Compound  Space group  System  Theory  Result
Ga2S2BrI  Pmm2  -  r²SCAN+D3(BJ)  lowest optical-branch frequency at the BZ center (negative for an imaginary mode) 50.95 1/cm
ε-tetramanganese nitride  -  at 12 GPa  hybrid DFT (HSE06)  lowest optical-branch frequency at the BZ center (negative for an imaginary mode) 214.4 1/cm
Sc4PSe3  Pm-3m  -2% biaxial strain in the (111) plane  TM  strain energy per atom 6.774 meV/atom; ⟨σ∥⟩ (tension positive) -2.745 GPa
LaCu2Ga3  P6/mmm  -  r²SCAN+SOC  cell volume per atom 17.3 Å^3/atom